Simulation summary

Crystal  Symmetry  System  Theory  Remark  Result
PbCdZn₂Se₄ (100) surface  No. 82  12.2 Å thick  vdW-DF2  doubtful: the cells may differ in a second way, such as a distortion that only some of them made, so their differences needn't come from the stated change  ionisation energy 5.5 eV
RbGdSe₂  No. 166  -  DFT (r2SCAN)  -  maximum local spin moment 7.023 μB
copper selenate  No. 15  neutral v(Se), 36-atom host supercell  DFT (r2SCAN)  -  total magnetic moment per cell 4 μB; maximum local spin moment 0.694 μB
NiPt₃O₈  No. 164  -  hybrid DFT (HSE06)  doubtful: it includes the strain energy of another functional's geometry  formation enthalpy -0.5 eV/atom
VWAl (11-20) surface  No. 156  8.7 Å thick  DFT (r2SCAN)  -  average nearest-neighbor distance 2.558 Å; film thickness (nucleus to nucleus) 6.600 Å; shortest interatomic distance 2.481 Å
MgLaSi₂ (110) surface  No. 141  4.5 Å thick  DFT-PBEsol  -  DOS near E_F (about ±0.2 eV) 0.523 states/eV per atom
AgGaP₂S₆  No. 5  -  r2SCAN+D3(BJ)  -  electron band mass 0.39 m₀
Mg2Pd3Sn2  R3m  (11-20) surface, 11.2 Å film  hybrid DFT (HSE06)  -  vacuum work function 4.3 eV
HfTi₃N  No. 31  neutral v(N), 30-atom host supercell  DFT-PBEsol  -  DOS near E_F (about ±0.4 eV) 0.914 states/eV per atom
CdSn7O8  Pmm2  neutral H interstitial, 32-atom cell, from the pure elements  rVV10  -  E_form 0.1 eV
Nb6Mo5Cu  Immm  -  PET-OMat-S (machine-learned potential)  without LO-TO splitting  maximum zone-center phonon frequency (no LO-TO splitting) 240 cm-1
CaMnRuGe₂ (100) surface  No. 119  8.0 Å thick  DFT-PBEsol  -  vacuum work function 4.1 eV
BaIrSbO₆  No. 149  neutral Hᵢ, 27-atom host supercell  hybrid DFT (HSE06)  -  calculated largest eigenvalue gap in the neighborhood of the Fermi level 1.356 eV; calculated electronic gap between occupied and empty levels 1.038 eV; total magnetic moment per cell 5 μB; maximum local spin moment 1.220 μB
PtAgCuAl₃  No. 25  neutral Al(Cu), 24-atom host supercell  DFT-PBEsol  -  DOS near E_F (about ±0.4 eV) 0.379 states/eV per atom
Bi₂Se₃O₁₀  No. 15  Pb(Bi), 1/4 substitution  B3PW91  -  calculated largest eigenvalue gap in the neighborhood of the Fermi level 3.555 eV; calculated electronic gap between occupied and empty levels 1.787 eV; total magnetic moment per cell 1 μB; maximum local spin moment 0.305 μB
ScAgGe (11-20) surface  No. 187  10.8 Å thick  DFT (r2SCAN)  -  vacuum work function 4.3 eV